compound  system  method  remark  thermochemical onset at 0 K [eV]
gas-phase ion-pair formation e⁻ + Hhfac → CF3CCHC(O)CF3⁺ (rearranged) + OH⁻ + e⁻  parent molecule: hexafluoroacetylacetone (enol)  r²SCAN-D4//ωB97X-D3(BJ)  not checked against measurements  11.80
reaction GaCl$_{2}$I(g) + e⁻ → GaCl$_{2}$⁺(g) + I⁻(g) + e⁻  -  r²SCAN-D4//ωB97X-D3(BJ)  not checked against measurements  8.14
gas-phase dissociative electron attachment e⁻ + RuCpH(CO)2 → RuCp(CO)2 + H⁻  -  B2GP-PLYP-D3(BJ)//ωB97X-D3(BJ)  not checked against measurements  2.68
neutral loss of H$_{2}$O on electron ionization of gaseous BCl(OH$_{2}$) (products: BCl⁺ + H$_{2}$O + 2 e⁻)  -  r²SCAN-D4//ωB97X-D3(BJ)  not checked against measurements  9.66
OH⁻ formation via the gas-phase ion-pair process Ir(OH) + e → OH⁻ + Ir⁺ + e  -  r²SCAN-D4//ωB97X-D3(BJ)  not checked against measurements; a ground state's spin is unsure  10.72
gas-phase dissociative ionization e⁻ + WF5(SMe) → WF5 + SMe⁺ + 2 e⁻  -  B2GP-PLYP-D3(BJ)//ωB97X-D3(BJ)  not checked against measurements  11.62
gas-phase dissociative ionization e⁻ + AlMe3 → AlMe2 + CH3⁺ + 2 e⁻  -  PBE0-D3(BJ)//ωB97X-D3(BJ)  not checked against measurements  13.37
gas-phase negative ion formation via e⁻ + BH$_{2}$(NH$_{2}$) → BH(NH$_{2}$)⁻ + H  -  CCSD(T)//ωB97X-D3(BJ)  not checked against measurements  4.60
the gas-phase dissociative electron attachment e⁻ + SiClBr2 → SiClBr⁻ + Br  -  ωB97M-V//ωB97X-D3(BJ)  not checked against measurements  0.75
gas-phase EI fragmentation CH$_{2}$I$_{2}$ + e⁻ → [CHI$_{2}$]⁺ + H + 2e⁻  -  B2GP-PLYP-D3(BJ)//ωB97X-D3(BJ)  this method's mean absolute error is over its lab check's limit  11.70
the gas-phase dissociative ionization e⁻ + CClI3 → CI3 + Cl⁺ + 2 e⁻  -  B2GP-PLYP-D3(BJ)//ωB97X-D3(BJ)  this method's mean absolute error is over its lab check's limit  15.66
the gas-phase dissociative electron attachment e⁻ + YCl2Br → YCl2 + Br⁻  -  r²SCAN-D4//ωB97X-D3(BJ)  not checked against measurements  1.37
the gas-phase dissociative electron attachment e⁻ + SiMe2(NiPr2) → SiMe2 + NiPr2⁻  -  B2GP-PLYP-D3(BJ)//ωB97X-D3(BJ)  not checked against measurements  2.11
gas-phase dissociative ionization e⁻ + Hf(EtCp) → Hf + EtCp⁺ + 2 e⁻  -  B2GP-PLYP-D3(BJ)//ωB97X-D3(BJ)  not checked against measurements; spin-contaminated; an atom's spin-orbit lowering may be too small; a ground state's spin is unsure  12.09
gas-phase dissociative electron attachment e⁻ + GeMe3(NEtMe) → GeMe3⁻ + NEtMe  -  B2GP-PLYP-D3(BJ)//ωB97X-D3(BJ)  not checked against measurements  2.09
the gas-phase dissociative electron attachment e⁻ + InMe2(NEtMe) → InMe(NEtMe)⁻ + CH3  -  B2GP-PLYP-D3(BJ)//ωB97X-D3(BJ)  not checked against measurements  1.06
gas-phase DEA pathway from Ge(SiH$_{3}$)$_{3}$ to the fragment anion SiH$_{3}$⁻ and its neutral counterpart Ge(SiH$_{3}$)$_{2}$  -  CCSD(T)//ωB97X-D3(BJ)  not checked against measurements  0.99
reaction Si(O)H(OH)(g) + e⁻ → SiH(OH)⁺(g) + O⁻(g) + e⁻  -  r²SCAN-D4//ωB97X-D3(BJ)  not checked against measurements  13.44
gas-phase dissociative electron attachment e⁻ + InH2(NHtBu) → InH2 + NHtBu⁻  -  PBE0-D3(BJ)//ωB97X-D3(BJ)  not checked against measurements  2.28
gas-phase dissociative electron attachment e⁻ + HfF2(NMe2) → HfF2 + NMe2⁻  -  B2GP-PLYP-D3(BJ)//ωB97X-D3(BJ)  not checked against measurements; the spin-orbit correction may lower a closed shell slightly too much  3.55
gas-phase dissociative ionization e⁻ + ZrF4(PMe3) → ZrF4 + PMe3⁺ + 2 e⁻  -  r²SCAN-D4//ωB97X-D3(BJ)  not checked against measurements  8.37
gas-phase ion-pair process e⁻ + GeH$_{2}$(OH)$_{2}$ → GeH$_{2}$(OH)⁺ + OH⁻ + e⁻  -  PBE0-D3(BJ)//ωB97X-D3(BJ)  not checked against measurements  10.27
gas-phase dissociative electron attachment e⁻ + dmamp → (CH3)2NCH2C(O)CH3 + CH3⁻  parent molecule: 1-dimethylamino-2-methyl-2-propoxyl radical  B2GP-PLYP-D3(BJ)//ωB97X-D3(BJ)  not checked against measurements  0.04
the gas-phase dissociative electron attachment e⁻ + Pd(OH)2 → Pd(OH) + OH⁻  -  r²SCAN-D4//ωB97X-D3(BJ)  not checked against measurements  1.26